gaseous CHF=CF (name: 1,2-difluorovinyl radical) was studied in ωB97M-V//ωB97X-D3(BJ), where its electron affinity (adiabatic) equals 2.08 eV.
Within ωB97M-V//ωB97X-D3(BJ), gaseous GaH2(NMe2) (name: (dimethylamido)dihydridogallium) (remark: not checked against measurements; the ion is at best metastable) is found to have an electron affinity (adiabatic) of -0.05 eV and an E(neutral) − E(anion) at the anion's equilibrium geometry of 0.71 eV.
gaseous (CH3)2CHNC(CH3)N was studied in ωB97M-V//ωB97X-D3(BJ) (remark: not checked against measurements), where its electron affinity (adiabatic) equals 1.87 eV.
gaseous ZnMe2(NCMe) (name: (acetonitrile)dimethylzinc) was studied in PBE0-D3(BJ)//ωB97X-D3(BJ) (remark: not checked against measurements; the ion is at best metastable; a dipole-bound anion wouldn't show in this basis), where its electron affinity (adiabatic) equals -0.03 eV.
Within ωB97M-V//ωB97X-D3(BJ), gaseous PCl(NEt2) (name: chloro(diethylamido)phosphorus) (remark: not checked against measurements) is found to have an electron affinity (adiabatic) of 1.28 eV.
Within B2GP-PLYP-D3(BJ)//ωB97X-D3(BJ), gaseous O2CH (name: the neutral radical of the formato ligand) is found to have an electron affinity (adiabatic) of 3.61 eV.
gaseous Rh(OAc) (name: (acetato)rhodium) was studied in r2SCAN-D4//ωB97X-D3(BJ) (remark: not checked against measurements; a ground state's spin is unsure), where its electron affinity (adiabatic) equals 1.06 eV and its E(neutral) − E(anion) at the anion's equilibrium geometry equals 1.46 eV.
gaseous Co(CO)(NO)(NCMe) (name: (acetonitrile)(carbonyl)(nitrosyl)cobalt) was studied in B2GP-PLYP-D3(BJ)//ωB97X-D3(BJ) (remark: not checked against measurements; the ion is at best metastable), where its electron affinity (adiabatic) equals 0.29 eV and its E(neutral) − E(anion) at the anion's equilibrium geometry equals 1.05 eV.
Within ωB97M-V//ωB97X-D3(BJ), gaseous OsOCl (name: chlorooxoosmium) (remark: not checked against measurements; spin-contaminated) is found to have an electron affinity (adiabatic) of 2.28 eV and an E(neutral) − E(anion) at the anion's equilibrium geometry of 2.80 eV.
Within B2GP-PLYP-D3(BJ)//ωB97X-D3(BJ), gaseous guan (name: the neutral radical of the N,N'-diisopropyl-2-dimethylamidoguanidinato ligand) is found to have an electron affinity (adiabatic) of 2.09 eV.
Within B2GP-PLYP-D3(BJ)//ωB97X-D3(BJ), gaseous AlH2Et (name: ethyldihydridoaluminium) (remark: not checked against measurements) is found to have an electron affinity (adiabatic) of 0.15 eV and an E(neutral) − E(anion) at the anion's equilibrium geometry of 0.82 eV.
Within CCSD(T)//ωB97X-D3(BJ), gaseous ZrEtCl2 (name: dichloro(ethyl)zirconium) (remark: not checked against measurements; a ground state's spin is unsure) is found to have an adiabatic electron affinity including structural rearrangement of the anion of 1.11 eV and an anion VDE (rearranged anion structure) of 1.24 eV.
Within ωB97M-V//ωB97X-D3(BJ), gaseous ZnMe(OiPr) (name: isopropoxo(methyl)zinc) (remark: not checked against measurements; the ion is at best metastable) is found to have an electron affinity (adiabatic) of -0.20 eV and an E(neutral) − E(anion) at the anion's equilibrium geometry of 0.90 eV.
gaseous GaHMe2 (name: hydridodimethylgallium) was studied in PBE0-D3(BJ)//ωB97X-D3(BJ) (remark: not checked against measurements; the ion is at best metastable), where its electron affinity (adiabatic) equals -0.03 eV and its E(neutral) − E(anion) at the anion's equilibrium geometry equals 0.68 eV.
gaseous CH3C(CH2)(CH3)CHO was studied in ωB97M-V//ωB97X-D3(BJ) (remark: not checked against measurements), where its adiabatic electron affinity including structural rearrangement of the anion equals 1.08 eV.
Within ωB97M-V//ωB97X-D3(BJ), gaseous H (name: hydrogen atom) (remark: not checked against measurements) is found to have an electron affinity (adiabatic) of 0.76 eV.